monoclinic Tl₅InS₄ in C2/m, sheet, 1-layer slab by HLE17 -> electron affinity 3.93 eV
hexagonal zirconium(II) oxide, H-for-O substitution, 1/18 substitution by HSE12 -> density of states within about 0.4 eV of the Fermi level 0.143 states/eV per atom
tetragonal Ca₂LaCu in P4mm, (110) surface plane, 7.6 Å thick layer by r2SCAN meta-GGA -> surface energy 0.62 J/m²
NbW4MoC6 in P-6m2, neutral W vacancy (site 2 of 2), 48-atom cell by DFT (PBEsol) -> density of states within about 0.4 eV of the Fermi level 0.288 states/eV per atom